{"compound": "zinc-blende beryllium polonide", "space_group": "F4̄3m, cubic", "method": "AMSET without the carriers' screening of phonons (r2SCAN's bands fitted to HSE06's, with spin-orbit coupling)", "fraction of electron scattering due to polar phonons in the pure crystal at 600 K [%]": 74, "best-to-worst-axis S²σ ratio at 600 K from AMSET, at the electron concentration that maximizes the best-axis S²σ": 1.0, "peak n-type thermoelectric power factor S²σ at 600 K along the most favorable axis, from AMSET [μW/(cm K²)]": 36.7, "electrical conductivity at an electron concentration of 10¹⁹ cm⁻³ and 600 K (AMSET) [S/cm]": 135, "AMSET-calculated mobility at 600 K for an electron concentration of 10¹⁹ cm⁻³ [cm²/(V s)]": 84}
{"compound": "BaCu₂O₂", "space_group": "I4₁/amd, tetragonal", "method": "AMSET without the carriers' screening of phonons (r2SCAN's bands fitted to HSE06's, with spin-orbit coupling)", "fraction of electron scattering due to polar phonons in the pure crystal at 600 K [%]": 99, "best-to-worst-axis S²σ ratio at 600 K from AMSET, at the electron concentration that maximizes the best-axis S²σ": 2.6, "peak n-type thermoelectric power factor S²σ at 600 K along the most favorable axis, from AMSET [μW/(cm K²)]": 3.2, "electrical conductivity at an electron concentration of 10¹⁹ cm⁻³ and 600 K (AMSET) [S/cm]": 19, "AMSET-calculated mobility at 600 K for an electron concentration of 10¹⁹ cm⁻³ [cm²/(V s)]": 12}